{"formula": "MgZn2(AsO4)2", "sg": "P2_1/c", "xc": "DFT-r2SCAN", "ΔHf [eV per atom]": -1.77}
{"formula": "chalcopyrite CdSiAs2", "lab value": "formation enthalpy = -74.5 kJ/mol", "xc": "DFT-HSE06", "ΔHf [eV per atom]": -0.19}
{"formula": "Sc2Ni2Ge3 (scandium nickel germanide)", "sg": "Cmcm", "xc": "DFT-r2SCAN", "ΔHf [eV per atom]": -0.71}
{"formula": "IrWSb4C6O6F26", "sg": "P1", "xc": "r2SCAN+rVV10", "ΔHf [eV per atom]": -1.92}
{"formula": "SrTe3O8", "sg": "P4_2/m", "xc": "DFT-r2SCAN", "ΔHf [eV per atom]": -1.56}
{"formula": "intermetallic TbRuCu", "sg": "Imma", "xc": "r2SCAN+rVV10", "ΔHf [eV per atom]": -0.32}
{"formula": "Gd5Bi3", "sg": "P63/mcm", "xc": "r2SCAN+rVV10", "ΔHf [eV per atom]": -0.91}
{"formula": "intermetallic La2Pd3Ag4", "sg": "Cmcm", "case": "non-spin-polarized", "xc": "DFT-r2SCAN", "ΔHf [eV per atom]": -0.50}
{"formula": "Sc2TiIr5B2 (scandium titanium iridium boride)", "sg": "P4/mbm", "xc": "DFT-PBEsol", "ΔHf [eV per atom]": -0.90}
{"formula": "intermetallic Rh2Cu", "sg": "P-3m1", "xc": "DFT-r2SCAN", "ΔHf [eV per atom]": 0.03}
{"formula": "MgZnFe2Ti2(PO4)6", "sg": "R3", "xc": "r2SCAN+U", "ΔHf [eV per atom]": -2.56}
{"formula": "Ga18O19(AsO4)5(NO3)", "sg": "P1", "xc": "r2SCANh", "ΔHf [eV per atom]": -1.77}
{"formula": "ZrMoO4 (zirconium molybdenum oxide)", "sg": "P-1", "xc": "DFT-r2SCAN", "ΔHf [eV per atom]": -2.80}
{"formula": "Ag16Hg8Ge7WS32", "sg": "P1", "xc": "DFT-r2SCAN", "ΔHf [eV per atom]": -0.29}
{"formula": "CaGaAlSe4", "sg": "P4/nbm", "xc": "r2SCAN+rVV10", "ΔHf [eV per atom]": -1.27}
{"formula": "intermetallic SrMg2Ag", "sg": "Cmcm", "xc": "DFT-r2SCAN", "ΔHf [eV per atom]": -0.20}
{"formula": "VNiSi", "sg": "Pnma", "xc": "DFT-r2SCAN", "ΔHf [eV per atom]": -0.62}
{"formula": "Li3WO4 (lithium tungsten oxide)", "sg": "P2/c", "xc": "DFT-r2SCAN", "ΔHf [eV per atom]": -2.26}
{"formula": "CeCoSi", "sg": "P4/nmm", "xc": "DFT-r2SCAN", "ΔHf [eV per atom]": -0.65}
{"formula": "SnB2S4", "sg": "Cccm", "xc": "r2SCAN+rVV10", "ΔHf [eV per atom]": -0.47}
{"formula": "intermetallic ZrTc", "sg": "Pm-3m", "xc": "DFT-r2SCAN", "ΔHf [eV per atom]": -0.40}
{"formula": "VMnSb2", "sg": "P-3m1", "xc": "DFT-r2SCAN", "ΔHf [eV per atom]": -0.21}
{"formula": "ZrTi2O (zirconium titanium oxide)", "sg": "P1", "case": "non-spin-polarized", "xc": "DFT-r2SCAN", "ΔHf [eV per atom]": -1.47}
{"formula": "intermetallic CaCu4Al2", "sg": "I4/mmm", "xc": "DFT-r2SCAN", "ΔHf [eV per atom]": -0.25}